DFT results

According to r²SCAN+rVV10, Ag2MgSnS4 (P-42m, No. 111) has a wavenumber of the lowest optical phonon at the Γ point of 25 cm^-1, a highest zone-centre vibrational frequency including the LO shift of 376 cm^-1 and a largest principal static dielectric constant of 8.45.

At the r²SCAN+U level, lithiophilite (LiMnPO4) shows a wavenumber of the lowest optical phonon at the Γ point of 88 cm^-1.

According to DFT (r2SCAN), ScMoO4 (Pbcn, No. 60) has a wavenumber of the lowest optical phonon at the Γ point of 98 cm^-1.

According to r²SCAN+rVV10, PbNd2Si2Se8 (Cc, No. 9) has a wavenumber of the lowest optical phonon at the Γ point of 34 cm^-1 and a maximum vibrational wavenumber of 447 cm^-1.

At the r²SCAN+U level, Li5Fe3As2O10 (P1) shows a wavenumber of the lowest optical phonon at the Γ point of 102 cm^-1.

At the r²SCAN+rVV10 level, ordered Mg0.125Zn0.875O (P3m1, No. 156) shows a wavenumber of the lowest optical phonon at the Γ point of 87 cm^-1 and a highest zone-centre vibrational frequency including the LO shift of 611 cm^-1.

At the r²SCAN+U level, kambaldaite (NaNi4(CO3)3(OH)3·3H2O) shows a wavenumber of the lowest optical phonon at the Γ point of 62 cm^-1.

At the r²SCAN+rVV10 level, LaSbS3 (P21/c, No. 14) shows a wavenumber of the lowest optical phonon at the Γ point of 27 cm^-1, a highest zone-centre vibrational frequency including the LO shift of 369 cm^-1 and a mean infrared-active phonon frequency of 59 cm^-1.

At the r²SCAN+rVV10 level, PbPr2Se4 (I-42d, No. 122) shows a wavenumber of the lowest optical phonon at the Γ point of 32 cm^-1 and a maximum vibrational wavenumber of 202 cm^-1.

According to r²SCAN+U, Gd2MoO6 (I41/acd) has a wavenumber of the lowest optical phonon at the Γ point of 35 cm^-1.

According to r²SCAN+U, melilite Sr2CoSi2O7 has a wavenumber of the lowest optical phonon at the Γ point of 72 cm^-1.

At the r²SCAN+U level, SrFeSbO5 (C2/c, No. 15) shows a wavenumber of the lowest optical phonon at the Γ point of 61 cm^-1.